Computed values

1. YMgGaO4 [#62]: r2SCAN ΔHf -3.00 eV atom⁻¹
2. CuHfF2 [P2/c], no spin: r2SCAN crystal density 8.92 g/cm³, cohesion energy 5.55 eV atom⁻¹, electronic density of states at the Fermi level N(EF) 0.196 per eV per atom
3. Zr2(BO4)(PO4) [#82]: r2SCAN K0 256 GPa
4. NbWS5 [#6]: r²SCAN+rVV10 net magnetization 0.00 μ_B/atom
5. Ti2NbMn4Al [#123]: r2SCAN ΔHf -0.14 eV atom⁻¹
6. Y2MgTe4 [#21], spin polarisation off: r²SCAN+rVV10 volume per atom 32.0 Å³ per atom
7. CeFeAl3Si [#63], spin polarisation off: r2SCAN ΔHf -0.32 eV atom⁻¹
8. Li2Y2Ge2Mo9O24 [#160]: r²SCAN+rVV10 ΔHf -2.32 eV atom⁻¹
9. Tl2In2Se3(102) [#14]: r²SCAN+rVV10 specific surface energy 0.50 J m-2
10. ZrVZn [#160]: r2SCAN crystal density 6.81 g/cm³, energy above the convex hull of competing phases 43 meV per atom, cohesion energy 4.12 eV atom⁻¹, electronic density of states at the Fermi level N(EF) 0.84 per eV per atom
11. Co2PdZn2 [#139]: PBEsol volume per atom 12.2 Å³ per atom
12. Zn3O2(TeO3) [#4], spin polarisation off: r²SCAN+rVV10 ΔHf -1.39 eV atom⁻¹